Computed values

## Ti16C5N3 (Cm)
r2SCAN results
rigidity modulus: 84 GPa
tensile modulus: 215 GPa